Simulation summary

We ran HSE06 on Ba4Se3S (R-3m, no. 166) and found that its computed band gap E_g is 2.84 eV.